First-principles data

Task: estimate the HSE06 result for calcio-olivine (dicalcium silicate).
Answer: complexity factor of the electrons in HSE06 1, electron mass in HSE06, in the lightest direction 0.54 mₑ, electron mass in HSE06, in the heaviest direction 0.62 mₑ, least vertical distance from the electrons' band to the next, near its edge, in HSE06 0.94 eV, assured complexity factor of the electrons in HSE06 1 and assured density-of-states mass of the electrons in HSE06 0.55 mₑ

Task: estimate the HSE06 result for tin(II) phosphite (SnHPO3) (No. 14).
Answer: calculated band gap 4.4 eV

Task: estimate the r2SCAN+rVV10 result for Zr8N7 (No. 12).
Answer: formation energy -1.9 eV/atom

Q: What does r2SCAN+rVV10 give for Hf3N2 (No. 186)?
A: The bulk modulus is 222 GPa.